First-principles data

* OH-terminated α-quartz SiO2(0001) (geminal silanols, 9.7 OH/nm²), etch step (*O)Si(OH)3 + H2O(g) + H2O(g) → *OH + H2O(g) + Si(OH)4(g) (H2O breaking the last Si-O back bond, with a second H2O as the proton's relay; once the site has reacted with 1 H2O), supercell cross-section 1.44 nm²: transition-state theory on r2SCAN+rVV10 (remark: this method missed its lab check on barriers; a higher saddle may lie on the way; the products lie above the transition state) log10 of the rate constant in s⁻¹ for reaction from the adsorbed state at 25 °C -25.2, log10 of the rate constant in s⁻¹ for reaction from the adsorbed state at 250 °C -9.7, log10 of the rate constant in s⁻¹ for reaction from the adsorbed state at 600 °C -1.4